Computed values

## AgCa2SbS4 (Cmmm, no. 65)
MACE-MPA-0 (machine-learned potential) results
energy relative to the P2/m ordering: -82.05 meV per atom

## PtTiO4 (P-42_1m, no. 113)
GGA-PBEsol results
energy relative to the P2/m ordering: 4.537 meV per atom

## TaZrMg2N4 (Imma, no. 74), ordered Imma structure with 62% unlike-atom pairs
r²SCAN+SOC results
remark: doubtful: it includes the strain energy of another functional's geometry
energy relative to the P2/m ordering: 18.01 meV per atom

## Rb4AuI2Cl (Cmmm)
r²SCAN results
energy relative to the P2/m ordering: 16.54 meV per atom

## PbCdLi2O4 (Imma, no. 74), ordered Imma structure with 46% unlike-atom pairs
MS0 results
remark: doubtful: it includes the strain energy of another functional's geometry
energy relative to the P2/m ordering: 8.678 meV per atom

## YLiI4 (C2/m, no. 12)
LDA results
remark: doubtful: it includes the strain energy of another functional's geometry
energy relative to the P2/m ordering: 43.04 meV per atom